Formula, Symmetry, System, Theory, Remark, Result
VCu2, P6/mmm, "(10-10) surface, 10.7 Å film", WC, -, density of states within about 0.2 eV of the Fermi level 0.972 states/eV per atom
Mg4IrPtIn2 (11-20) surface, P-6m2, 11.5 Å thick film, r2SCAN+SOC, -, density of states within about 0.2 eV of the Fermi level 0.525 states/eV per atom
YScCu2 (110) surface, P4/mmm, 7.0 Å thick film, PBEsol, -, density of states within about 0.2 eV of the Fermi level 0.962 states/eV per atom
MnPd4Cu4, I4/mmm, "(100) surface, 7.9 Å film", HSE06, -, density of states within about 0.2 eV of the Fermi level 0.258 states/eV per atom; spin polarisation near the Fermi level -14.32 %; largest spin moment on one atom 4.313 μB
Mg8Pd2Sn3 (100) surface, Cmmm, 13.0 Å thick film, PBEsol, doubtful, density of states within about 0.2 eV of the Fermi level 0.348 states/eV per atom
La3Zn2 (001) surface, I4/mmm, 9.5 Å thick film, r2SCAN+SOC, -, density of states within about 0.2 eV of the Fermi level 0.936 states/eV per atom
V3W3Mo2 (100) surface, Immm, 4.6 Å thick film, r2SCAN, -, density of states within about 0.2 eV of the Fermi level 1.000 states/eV per atom
Ru5Ni2, R-3m, "(11-20) surface, 4.0 Å film", r2SCAN, -, density of states within about 0.2 eV of the Fermi level 1.370 states/eV per atom